A neutral V_Ga center (site 4 of 4) in Ga2AlN3 (space group No. 6) (48-atom cell) was studied in hybrid DFT (HSE06), where its mean radial displacement of the defect's first coordination shell (positive outward) equals 0.171 angstrom and its maximum atomic displacement in the host lattice equals 0.178 angstrom.
A neutral Te_Se center (site 2 of 5) in ordered HfS0.25Se1.25Te0.5 (space group No. 156) (36-atom cell) was studied in r²SCAN+D3(BJ), where its mean radial displacement of the defect's first coordination shell (positive outward) equals 0.084 angstrom and its maximum atomic displacement in the host lattice equals 0.100 angstrom.
Within DFT (r2SCAN), a neutral V_In center in Hf4InTe8 (space group No. 166) (52-atom cell) is found to have a mean radial displacement of the defect's first coordination shell (positive outward) of -0.009 angstrom and a maximum atomic displacement in the host lattice of 0.030 angstrom.
A neutral Mo_Ge center (next to 2 Ge, 1 Mo and 5 Pd) in MoPd2Ge3 (space group No. 26) (24-atom cell) was studied in DFT (r2SCAN), where its mean radial displacement of the defect's first coordination shell (positive outward) equals 0.016 angstrom and its maximum atomic displacement in the host lattice equals 0.189 angstrom.